Task: estimate the r2SCAN result for AsHf₃P₂ (space group P6₃/mmc).
Answer: absorption of a small sphere in water (400 to 700 nm) 23 μm²/μm³ and absorption of a small sphere in water (700 to 1350 nm) 5.1 μm²/μm³

Q: What does r2SCAN give for AuGaN₂Ti₄ (space group P6̄m2)?
A: The absorption of a small sphere in water (400 to 700 nm) is 15 μm²/μm³ and the absorption of a small sphere in water (700 to 1350 nm) is 4.4 μm²/μm³.

Task: estimate the r2SCAN result for NiY₂Zn₂ (space group C2/m).
Answer: absorption of a small sphere in water (400 to 700 nm) 23 μm²/μm³ and absorption of a small sphere in water (700 to 1350 nm) 5.3 μm²/μm³

Q: What does r2SCAN give for CaIrMg₂ (space group Pnma)?
A: The absorption of a small sphere in water (400 to 700 nm) is 22 μm²/μm³ and the absorption of a small sphere in water (700 to 1350 nm) is 5.7 μm²/μm³.

Q: What does r2SCAN+rVV10 give for NiAsTe4 (space group P2/m)?
A: The absorption of a small sphere in water (400 to 700 nm) is 13 μm²/μm³ and the absorption of a small sphere in water (700 to 1350 nm) is 4.8 μm²/μm³.

Q: What does r2SCAN give for Y3MgAg3In2 (space group Amm2)?
A: The absorption of a small sphere in water (400 to 700 nm) is 20 μm²/μm³ and the absorption of a small sphere in water (700 to 1350 nm) is 5.9 μm²/μm³.

Q: What does r2SCAN give for La2ScPt4Al3 (space group P-4m2)?
A: The absorption of a small sphere in water (400 to 700 nm) is 22 μm²/μm³ and the absorption of a small sphere in water (700 to 1350 nm) is 7.0 μm²/μm³.

Task: estimate the r2SCAN result for Y3Rh4Ge4 (space group Immm).
Answer: absorption of a small sphere in water (400 to 700 nm) 22 μm²/μm³ and absorption of a small sphere in water (700 to 1350 nm) 5.2 μm²/μm³

Q: What does r2SCAN give for PPd₄Si (space group Pnma)?
A: The absorption of a small sphere in water (400 to 700 nm) is 16 μm²/μm³ and the absorption of a small sphere in water (700 to 1350 nm) is 5.3 μm²/μm³.

Task: estimate the r2SCAN result for CoIn₅Zr (space group P4/mmm).
Answer: absorption of a small sphere in water (400 to 700 nm) 11 μm²/μm³ and absorption of a small sphere in water (700 to 1350 nm) 5.4 μm²/μm³

Q: What does r2SCAN give for Pd2AgAu (space group I4/mmm)?
A: The absorption of a small sphere in water (400 to 700 nm) is 21 μm²/μm³ and the absorption of a small sphere in water (700 to 1350 nm) is 5.5 μm²/μm³.

Task: estimate the r2SCAN result for Ba₂In₇Zn (space group P4̄m2).
Answer: absorption of a small sphere in water (400 to 700 nm) 12 μm²/μm³ and absorption of a small sphere in water (700 to 1350 nm) 5.1 μm²/μm³

Task: estimate the r2SCAN+rVV10 result for Au₂CaSb₂Sr (space group P3̄m1).
Answer: absorption of a small sphere in water (400 to 700 nm) 13 μm²/μm³ and absorption of a small sphere in water (700 to 1350 nm) 2.1 μm²/μm³

Task: estimate the r2SCAN result for Pd₃Zn₂Zr₃ (space group P6₃/mcm).
Answer: absorption of a small sphere in water (400 to 700 nm) 16 μm²/μm³ and absorption of a small sphere in water (700 to 1350 nm) 4.9 μm²/μm³

Q: What does r2SCAN give for Ag₃Ca₇N₂ (space group Cmmm)?
A: The absorption of a small sphere in water (400 to 700 nm) is 23 μm²/μm³ and the absorption of a small sphere in water (700 to 1350 nm) is 21 μm²/μm³.

Q: What does r2SCAN give for Au₂NiSc₃Zn₃ (space group P6̄2m)?
A: The absorption of a small sphere in water (400 to 700 nm) is 19 μm²/μm³ and the absorption of a small sphere in water (700 to 1350 nm) is 5.9 μm²/μm³.